With DFT (r2SCAN), we obtain for Ta2Ir5RuGe4 (I4/mmm) (+0.8% biaxial strain in the (001) plane) a relative change in the (001) interplanar spacing of -0.685 %.